Sc2SbS [No. 166] by the Boltzmann equation for a metal (on r2SCAN's electron-phonon coupling, with PBEsol's spin-orbit correction) => r2SCAN electron mean free path at 300 K, including any spin-orbit correction 4.5 nm, ρph(300 K) from r2SCAN with any SOC correction 39.37 micro-ohm cm, r2SCAN resistivity of a square wire of width 8 nm at 300 K, including any spin-orbit correction 51.5 micro-ohm cm, τ_Drude (300 K, r2SCAN, SOC-corrected where applicable) 8.4 fs, electrical resistivity anisotropy ratio (max/min) 1.74, phonon-limited resistivity along the most conductive direction at 300 K 33.81 micro-ohm cm
Zr3CdO [Cmcm] by phonons alone in r2SCAN, at 300 K => r2SCAN electron mean free path at 300 K, including any spin-orbit correction 3.6 nm, ρph(300 K) 51.82 micro-ohm cm
ScTi4N4 [I4/m] by phonons alone in r2SCAN, at 300 K => r2SCAN electron mean free path at 300 K, including any spin-orbit correction 7.9 nm, ρph(300 K) from r2SCAN with any SOC correction 24.14 micro-ohm cm
EuGe2-type strontium digermanide by phonons alone in r2SCAN, at 300 K => r2SCAN electron mean free path at 300 K, including any spin-orbit correction 27.5 nm, ρph(300 K) 55.93 micro-ohm cm
barium platinum silicide BaPt3Si [No. 99] by the Boltzmann equation for a metal (on r2SCAN's electron-phonon coupling, with PBEsol's spin-orbit correction) => r2SCAN electron mean free path at 300 K, including any spin-orbit correction 24.9 nm, ρph(300 K) 16.97 micro-ohm cm, r2SCAN resistivity of a square wire of width 8 nm at 300 K, including any spin-orbit correction 45.3 micro-ohm cm, τ_Drude (300 K, r2SCAN, SOC-corrected where applicable) 29.1 fs, ρ_max/ρ_min over directions (r2SCAN, SOC-corrected where applicable) 1.30, phonon-limited resistivity at 300 K along the most conductive direction (r2SCAN, with any spin-orbit correction) 14.35 micro-ohm cm
Ba2PdCu [P63/mmc] by phonons alone in r2SCAN, at 300 K => r2SCAN electron mean free path at 300 K, including any spin-orbit correction 7.1 nm, ρph(300 K) 30.41 micro-ohm cm
Zr3SiC [No. 63] by phonons alone in r2SCAN, at 300 K => r2SCAN electron mean free path at 300 K, including any spin-orbit correction 4.9 nm, ρph(300 K) 31.81 micro-ohm cm
lithium scandium silicide LiScSi2 [No. 63] by phonons alone in r2SCAN, at 300 K => r2SCAN electron mean free path at 300 K, including any spin-orbit correction 14.2 nm, ρph(300 K) from r2SCAN with any SOC correction 28.41 micro-ohm cm